DFT results

## hydrogen interstitial close to the amorphous La₂O₃/amorphous SiO₂ interface, 3.0 Å deep in the a-La₂O₃ layer measured from interface 2, with bonds to 1 La and 1 O when charged +1, and to 3 La when charged -1
TASK results
remark: one site in one model; one charge is only metastable; the H stays a proton, with its electrons on the stack's own atoms; not converged with the cell's size; its depth differs with its charge; the same calculation in HSE06 missed its lab check
transition level above valence band of amorphous La2O3 (+1/0): 4.90 eV